ZrIrP [Pnma], (100) surface, 9.7 Å film by r2SCAN meta-GGA => average distance from each atom to its closest neighbor 2.452 angstrom, film thickness (nucleus to nucleus) 9.321 angstrom, minimum nearest-neighbour distance 2.289 angstrom